First-principles data

fluorite-type tin dioxide was studied in RPBE (remark: doubtful), where its density of states within about 0.2 eV of the Fermi energy equals 0.019 states/eV per atom.